- YbIn3 (Pm-3m), (111) surface, 7.9 Å film: DFT (LDA) (remark: doubtful: it includes the strain energy of another functional's geometry) surface energy σ 0.8 J/m2
- CdZn3Se2Te2 (R3m): HISS calculated bandgap 1.8 eV